{"formula": "gas-phase reaction Ru(allyl)2(CO)2 + NH3 → Ru(allyl)(NH2)(CO)2 + propene", "xc": "ωB97M-V//PBE0-D3(BJ)", "remark": "not checked against measurements", "heat of reaction at 298 K (ΔH, negative if exothermic) [kJ/mol]": 91.1, "reaction Gibbs energy, ΔrG, at T = 298 K and p = 1 bar [kJ/mol]": 77, "reaction Gibbs energy, ΔrG, at T = 500 K and p = 1 bar [kJ/mol]": 67, "reaction Gibbs energy, ΔrG, at T = 700 K and p = 1 bar [kJ/mol]": 58}
{"formula": "the gas-phase silylation HfI4 + Si2H6 → Hf(SiH3)I3 + SiH3I", "xc": "PW6B95-D3(BJ)//ωB97X-D3(BJ)", "remark": "not checked against measurements", "heat of reaction ΔH at 298 K [kJ/mol]": 113.3}
{"formula": "gas-phase reaction Si(CH3)3(OH) → Si(CH2)(CH3)2(OH) + H", "xc": "r2SCAN+rVV10//PBE0-D3(BJ)", "remark": "not checked against measurements", "ΔH_rxn at 298 K [kJ/mol]": 404.3}
{"formula": "gas-phase reaction Ru(C2H5)Cp(CO)2 + cyclo[CH2SiH2CH2SiH2] → Ru(CH2SiH2CH2SiH2CH2CH3)Cp(CO)2", "case": "second reactant: a molecular model of a carbosilane ring of two Si; surface modeled: a low-k organosilicate", "xc": "PBE0-D3(BJ)//ωB97X-D3(BJ)", "remark": "not checked against measurements", "heat of reaction ΔH at 298 K [kJ/mol]": -87.9}